1. Mo(110) (clean surface), reaction MoCl5 → MoCl4* + Cl* at a full inhibitor layer of butanal (bound by butanal → C4H7O* + ½ H2; 5.9 per nm²), cell footprint 1.54 nm², gas pressure set to 10 Pa: transition-state theory on r²SCAN+rVV10 (remark: not checked against measurements; each molecule is taken to wait as the bound ion; from a constrained structure, not a true saddle; the adsorbed precursor is ionized, so this holds only at about one per cell; the inhibitors move aside, over an unknown barrier; the rate leaves out the wait in a deeper state, so may be far too fast; the top may be a constrained point on the way into the layer; with estimated vibrations) log10 of the pre-exponential factor for the reaction from the adsorbed state in s⁻¹ at 400 °C 12.2, log10(k/s⁻¹) from the adsorbed state at 400 °C 3.9
2. gaseous FeBr2(CO), name: dibromo(carbonyl)iron: binary-encounter-Bethe (BEB) theory on Hartree-Fock orbitals with an ωB97M-V threshold (remark: not checked against measurements; its ionization threshold is unsure; Hartree-Fock's electronic state may differ from DFT's) total ionisation cross section σ_ion for 10 eV electrons 0.0583 Å², total ionisation cross section σ_ion for 12 eV electrons 0.750 Å², total ionisation cross section σ_ion for 15 eV electrons 2.93 Å², total ionisation cross section σ_ion for 20 eV electrons 5.92 Å², total ionisation cross section σ_ion for 30 eV electrons 9.88 Å², total ionisation cross section σ_ion for 50 eV electrons 12.9 Å²
3. MFM capacitor at 0 V (ferroelectric: tetragonal P4mm PbTiO3 (001), both electrodes: Ir (001)), 17 cation planes thick, ending in TiO2, fcc Ir strained to fit the film, abrupt single-domain model: PBEsol on r²SCAN+rVV10 geometries (remark: the same calculation in r2SCAN+rVV10 missed its lab check; carriers spilled into the film in r2SCAN+rVV10, so barriers and fields reflect a pinned band edge, not the interface; includes any change in the interface's bonding) Φ_n(P away from electrode) − Φ_n(P toward electrode) 0.72 eV
4. 4H-SiC, Ti at an interstitial site (Ti_i), total spin moment of 2 μB in the +2 charge state and 3 μB in the +1 charge state: HSE06 + one-dimensional multiphonon theory (remark: other routes probably dominate; depends on where the coupling is taken; such values missed their lab check badly, and real capture can be far faster) direct MPE electron capture cross section at 300 K (initial charge +2) 7.5e-20 cm², direct MPE electron capture cross section at 150 K (initial charge +2) 1e-19 cm², direct MPE electron capture cross section at 450 K (initial charge +2) 9.5e-20 cm², direct multiphonon electron capture coefficient at 300 K for the defect in charge state +2 1.5e-12 cm³/s, local Arrhenius activation energy of the electron-capture cross-section σ_n at about 300 K, trap charge +2 before capture 0.00 eV
5. the aqueous cleavage of the Si-F bond of Si(SiH3)3-F (a cluster model of silicon after a halogen's etch) by water (helped by HF), 3 further explicit waters, etchant at 1 mol/L, associative path: ωB97M-V/SMD//B3LYP-D4 (remark: this method missed its lab check; the change with temperature is unreliable) maximum Gibbs energy rise from the reactants or any minimum to a later transition state at 80 °C 79.3 kJ/mol, log10 of the Eyring rate constant per bond (s⁻¹) at 80 °C and 1 M etchant 1.1
6. amorphous-phase InGaZnO4, Zn atom (bonded to 4 O; 3.48 Å from the defect) at interstitial H (charge -1; as H on metal; nearest metals Ga at 1.8 Å, In at 2.0 Å, Ga at 2.9 Å, In at 2.9 Å and In at 3.0 Å): r2SCAN meta-GGA (remark: such values missed their lab check; a learned potential made the glass; usually not the lowest form at this charge) ⁶⁷Zn quadrupole coupling constant (C_Q) -25.6 MHz, electric-field-gradient (EFG) asymmetry η 0.73
7. Rh(CH3C(O)CC(CH3)O)(acac) adsorbed on Al/Rh-terminated RhAl(110), acac: acetylacetonate: RPBE//rev-vdW-DF2 (remark: the same calculation in rev-vdW-DF2 missed its lab check) formation energy relative to Rh(s), CH4(g), H2O(g) and H2(g) 13.26 eV
8. niobium- and nitrogen-doped tetragonal ZrO2 (space group P42/nmc) with Nb on 12.5% of the cation sites and N on 6.25% of the anion sites, zero stress, one Zr28Nb4O60N4 special quasirandom structure (SQS): DFT (PBEsol) (remark: the same calculation in r2SCAN+rVV10 missed its lab check) relative energy (polar Pca2_1 phase = 0) 26.3 meV per formula unit
9. bare α-Al2O3(0001), ordered monolayer of the carboxylic acid C12H24O2 (R-COOH → RCOO* + H*, R = undecyl, H* on a surface anion), 3.41 molecules per nm², 2 per cell: rev-vdW-DF2 (remark: this kind of calculation missed its lab check; such tilts were far too large) average angle between the molecular tails and the surface normal 54 °
10. zinc-blende BP, As-on-B substitution (AsB), 1 × 10²⁰ cm⁻³ defects in the +1 charge state, 1 unpaired electron each, excluding scattering by free carriers: r²SCAN + T-matrix and Boltzmann transport (remark: this method missed its lab check on dopants that give free carriers; leaves out scattering by the defect's spin or reorientation) mean defect scattering rate of 1.5 THz phonons 0.30 ns⁻¹, mean defect scattering rate of 2 THz phonons 1.2 ns⁻¹, mean defect scattering rate of 3 THz phonons 16 ns⁻¹, mean defect scattering rate of 4 THz phonons 570 ns⁻¹, mean defect scattering rate of 6 THz phonons 79 ns⁻¹, mean defect scattering rate of 8 THz phonons 110 ns⁻¹
11. amorphous In-Ga-O with In:Ga = 3:1, In atom (neighbours O at 2.02, 2.10, 2.20, 2.21 and 2.26 Å; nearest metal Ga at 3.16 Å; 2.41 Å from the defect) at an O vacancy (charge +1; the missing O was bonded to 3 In and 1 Ga; nearest metals Ga at 1.9 Å, In at 2.1 Å, In at 2.4 Å, In at 2.5 Å and In at 3.7 Å): LAK on r²SCAN geometries (remark: a learned potential made the glass; this form is never the stable one in HSE06) s-orbital spin population in the atom's PAW sphere 0.001 electrons, α minus β p-electron population in the atom's PAW sphere -0.001 electrons, l = 2 spin population in the atom's PAW augmentation sphere 0.002 electrons
12. Si(100)-(2×1) with Cl-Si-Si-Cl surface dimers (one Cl per dimer atom), reaction HfCl4 → HfCl4 (which only trades Cl with the surface, and is left with no bond to it), cell footprint 1.18 nm², gas pressure set to 10 Pa: transition-state theory on HSE06-D3(BJ)//r²SCAN+rVV10 (remark: r2SCAN+rVV10 missed its lab check on sticking probabilities; a product has no bond to the surface, and might desorb; the product can fall back, so it assumes a further step that takes 1 s) log10 of net reaction events per site per second at 150 °C, disregarding competing reactions -8.2, log10 of net reaction events per site per second at 250 °C, disregarding competing reactions -9.0, log10 of net reaction events per site per second at 350 °C, disregarding competing reactions -9.5, log10 of net reaction events per site per second at 450 °C, disregarding competing reactions -9.8
13. HfZrO4 [P21], Ge on Zr's site, an ordered alloy: HSE06 hybrid DFT (remark: the host's gap may be too narrow) transition level (0/2-) above E_v 3.90 eV, transition level (0/2-) below E_c 1.85 eV
14. Ir(111) with an adatom, added Ir atom (originally bonded to 3 Ir) carrying 2 Cl and 2 CO, 1.59 nm² surface cell: r²SCAN+rVV10 (remark: a state may be metastable) Bader atomic charge of Ir 0.62 e, combined Bader charge of the ligands -1.30 e, outward shift of the Ir atom 0.23 Å, shortest bond length between the Ir atom and the surface 2.54 Å, number of unbroken bonds between the Ir atom and the surface 3
15. AsO2⁺ + Cl + 2e⁻ channel in electron ionization of gaseous AsO2Cl: B2GP-PLYP-D3(BJ)//ωB97X-D3(BJ) (remark: not checked against measurements) 0 K thermochemical threshold energy 13.30 eV
16. a-Si3N4 slab terminated by NH2 (4.3 nm⁻²) and NH (4.3 nm⁻²), reaction N-H* + Ru(EtCp)(dmpd) → N-Ru(dmpd)* + EtCpH (Ru(EtCp)(dmpd) = (2,4-dimethylpentadienyl)(ethylcyclopentadienyl)ruthenium), 1.16 nm² supercell: ωB97M-V//r²SCAN+rVV10 (remark: r2SCAN+rVV10 missed its lab check on barriers; crowded by its periodic images; its edge-sharing tetrahedra may be unusually reactive; one patch of a glass that a learned potential made; the slab has a lower form) surface reaction barrier starting from the adsorbed state 2.54 eV, E_TS relative to the separated reactants 1.44 eV